Computed values

Within ωB97M-V//r2SCAN+rVV10, the reaction Zr(CH3COO)3* + F* + CH3COOH(g) → Zr(CH3COO)4* + HF(g) at the added Zr atom (originally bonded to 6 F) on β-ZrF4(100) bearing one additional ZrF4 unit (A = 1.54 nm² per surface cell) (remark: not checked against measurements; a state may be metastable; crowded by its periodic images) is found to have an energy of reaction for ligand uptake of 0.05 eV. Within r2SCAN+rVV10, the reaction Ti* + F* + HNMe2(g) → Ti(NMe2)* + HF(g) at a top Ti atom (originally bonded to 4 O and 2 F) on (101) facet of anatase TiO2, fluorinated with 10.3 F per nm² (A = 1.16 nm² per surface cell) (remark: not checked against measurements) is found to have an energy of reaction for ligand uptake of 0.36 eV. The reaction Si* + F* + CF3COOH(g) → Si(CF3COO)* + HF(g) at a top Si atom (originally bonded to 3 N and 1 F) on β-Si3N4(0001) with 6.0 F and 6.0 NH per nm² (1.50 nm² cell) was studied in HSE06-D3(BJ)//r2SCAN+rVV10 (remark: not checked against measurements), where its energy of reaction for ligand uptake equals 0.38 eV. The reaction YCl3* + CO(g) → YCl3(CO)* at a top Y atom (originally bonded to 5 O) on clean Y2O3(111) slab with the bixbyite structure (A = 1.94 nm² per surface cell) was studied in rev-vdW-DF2//r2SCAN+rVV10 (remark: not checked against measurements; a state may be metastable), where its energy of reaction for ligand uptake equals 0.20 eV. The reaction Ba(HCOO)* + F* + HCOOH(g) → Ba(HCOO)2* + HF(g) at a top Ba atom (originally bonded to 7 F) on BaF2 (111) surface (A = 1.48 nm² per surface cell) was studied in ωB97M-V//r2SCAN+rVV10 (remark: not checked against measurements), where its energy of reaction for ligand uptake equals 0.11 eV. Within rev-vdW-DF2//r2SCAN+rVV10, the reaction Mn* + Cl* + Hacnac(g) → Mn(acnac)* + HCl(g) (acnac = 4-iminopent-2-en-2-olate) at a top Mn atom (originally bonded to 5 Cl) on MnCl2(10-14) (1.58 nm² cell) (remark: not checked against measurements) is found to have an energy of reaction for ligand uptake of 0.33 eV. The reaction Al* + F* + CH3COOH(g) → Al(CH3COO)* + HF(g) at the added Al atom (originally bonded to 5 F) on α-AlF3(01-12) with an added AlF3 monomer (A = 1.92 nm² per surface cell) was studied in HSE06-D3(BJ)//r2SCAN+rVV10 (remark: not checked against measurements; a state may be metastable), where its energy of reaction for ligand uptake equals -0.50 eV. The reaction Zr(CO)* + CO(g) → Zr(CO)2* at the added Zr atom (originally bonded to 6 F) on β-ZrF4(100) bearing one additional ZrF4 unit (A = 1.54 nm² per surface cell) was studied in RPBE//r2SCAN+rVV10 (remark: not checked against measurements), where its energy of reaction for ligand uptake equals 0.41 eV. The reaction Hf* + PEt3(g) → Hf(PEt3)* at a top Hf atom (originally bonded to 6 F; already out on the surface, 6.3 Å from its lattice site) on HfO2(-111) (monoclinic, fluorinated surface, 18.3 F/nm²) (rebuilt surface geometry, in-plane cell area 1.31 nm²) was studied in HSE06-D3(BJ)//r2SCAN+rVV10 (remark: not checked against measurements; the surface has many rebuilt forms, and lower ones may exist; the surface is metastable, as it has a lower form), where its energy of reaction for ligand uptake equals -2.09 eV. Within RPBE//r2SCAN+rVV10, the reaction Mg* + PEt3(g) → Mg(PEt3)* at a top Mg atom (originally bonded to 5 F) on MgF2 (110) surface (A = 1.58 nm² per surface cell) (remark: not checked against measurements) is found to have an energy of reaction for ligand uptake of -0.08 eV. Within HSE06-D3(BJ)//r2SCAN+rVV10, the reaction Co(CH3COO)* + CH3COOH(g) → Co(CH3COO)2* + H* (on O) at a top Co atom (originally bonded to 5 O) on bare CoO(100) (1.42 nm² cell) (remark: not checked against measurements) is found to have an energy of reaction for ligand uptake of -0.99 eV. The reaction Sr(acnac)* + F* + Hacnac(g) → Sr(acnac)2* + HF(g) (acnac = 4-iminopent-2-en-2-olate) at a top Sr atom (originally bonded to 7 F) on SrF2 (111) surface (A = 1.29 nm² per surface cell) was studied in ωB97M-V//r2SCAN+rVV10 (remark: not checked against measurements), where its energy of reaction for ligand uptake equals 0.69 eV. Within HSE06-D3(BJ)//r2SCAN+rVV10, the reaction In(CF3COO)2* + F* + CF3COOH(g) → In(CF3COO)3* + HF(g) at a top In atom (originally bonded to 6 F) on InF3 (01-12) surface (A = 1.17 nm² per surface cell) (remark: not checked against measurements; a state may be metastable) is found to have an energy of reaction for ligand uptake of 0.56 eV. Within ωB97M-V//r2SCAN+rVV10, the reaction Ni(OCH3)* + F* + CH3OH(g) → Ni(OCH3)2* + HF(g) at a top Ni atom (originally bonded to 5 F) on NiF2 (110) surface (A = 1.20 nm² per surface cell) (remark: not checked against measurements) is found to have an energy of reaction for ligand uptake of 0.24 eV. The reaction Fe(hfac)* + Hhfac(g) → Fe(hfac)2* + 0.5 H2(g) at the added Fe atom (originally bonded to 4 Fe) on adatom-bearing Fe(110) (A = 1.44 nm² per surface cell) was studied in RPBE//r2SCAN+rVV10 (remark: not checked against measurements; crowded by its periodic images), where its energy of reaction for ligand uptake equals -0.79 eV. The reaction AlI* + F* + SiI4(g) → AlI2* + SiFI3(g) at a top Al atom (originally bonded to 3 F and 3 O) on surface-fluorinated α-Al2O3(0001), 10.2 F nm⁻² (rebuilt surface geometry, in-plane cell area 1.37 nm²) was studied in RPBE//r2SCAN+rVV10 (remark: not checked against measurements; a state may be metastable; the surface has many rebuilt forms, and lower ones may exist), where its energy of reaction for ligand uptake equals 0.26 eV. The reaction La(SCH3)2* + F* + CH3SH(g) → La(SCH3)3* + HF(g) at a top La atom (originally bonded to 9 F) on LaF3 (0001) surface (A = 1.33 nm² per surface cell) was studied in r2SCAN+rVV10 (remark: not checked against measurements), where its energy of reaction for ligand uptake equals 0.78 eV. The reaction Zn(acnac)* + F* + Hacnac(g) → Zn(acnac)2* + HF(g) (acnac = 4-iminopent-2-en-2-olate) at a top Zn atom (originally bonded to 5 F) on ZnF2(110) (1.65 nm² cell) was studied in r2SCAN+rVV10 (remark: not checked against measurements; a state may be metastable), where its energy of reaction for ligand uptake equals 0.53 eV. Within r2SCAN+rVV10, the reaction Ga(HCOO)2* + F* + HCOOH(g) → Ga(HCOO)3* + HF(g) at a top Ga atom (originally bonded to 5 F) on amorphous GaF3 model (A = 1.39 nm² per surface cell) (remark: not checked against measurements; one site of one small amorphous model) is found to have an energy of reaction for ligand uptake of 0.08 eV. The reaction Cr(HCOO)2* + HCOOH(g) → Cr(HCOO)3* + H* (on O) at a top Cr atom (originally bonded to 5 O) on clean Cr2O3(01-12) (A = 1.32 nm² per surface cell) was studied in HSE06-D3(BJ)//r2SCAN+rVV10 (remark: not checked against measurements; a state may be metastable; the last uptake includes an O atom's return to its site), where its energy of reaction for ligand uptake equals -2.25 eV. Within r2SCAN+rVV10, the reaction Cu* + Cl* + CH4(g) → Cu(CH3)* + HCl(g) at a top Cu atom (originally bonded to 3 Cl) on CuCl (110) surface (A = 1.60 nm² per surface cell) (remark: not checked against measurements; the whole slab distorted, so it may not be the real surface) is found to have an energy of reaction for ligand uptake of 1.80 eV. The reaction Ga(OCH3)2* + F* + CH3OH(g) → Ga(OCH3)3* + HF(g) at a top Ga atom (originally bonded to 3 N and 3 F) on GaN(0001) with F:Ga(top) = 3:4 (A = 1.40 nm² per surface cell) was studied in RPBE//r2SCAN+rVV10 (remark: not checked against measurements; a state may be metastable; the polar slab has an unscreened field), where its energy of reaction for ligand uptake equals 0.21 eV. Within HSE06-D3(BJ)//r2SCAN+rVV10, the reaction Hf* + Cl* + CF3COOH(g) → Hf(CF3COO)* + HCl(g) at a top Hf atom (originally bonded to 4 O and 3 Cl) on chlorinated m-HfO2(-111), Cl areal density 9.2 × 10¹⁴ cm⁻² (A = 1.31 nm² per surface cell) (remark: not checked against measurements; includes the strain of a crowded layer; may include a rearrangement of the surface) is found to have an energy of reaction for ligand uptake of -0.50 eV. The reaction Fe(hfac)2* + Hhfac(g) → Fe(hfac)3* + H* (on O) at a top Fe atom (originally bonded to 5 O) on pristine α-Fe2O3(01-12) (A = 1.35 nm² per surface cell) was studied in rev-vdW-DF2//r2SCAN+rVV10 (remark: not checked against measurements; a state may be metastable; crowded by its periodic images), where its energy of reaction for ligand uptake equals -1.36 eV.